amorphous InGaZnO4 (cooled at 270 K/ps), O atom (bonded to 2 In and 1 Zn at 1.92 to 2.14 Å), defect-free, quenched sample 1 by r²SCAN with semicore states (remark: such values missed their lab check; a learned potential made the glass) → oxygen-17 quadrupolar coupling C_Q 5.09 MHz